Crystal, Symmetry, Theory, Mean atomic volume [Å3/atom]
GaAlNP, R3m, TPSS, 15.8
OsSi₄As₄, P1, vdW-DF2, 21.1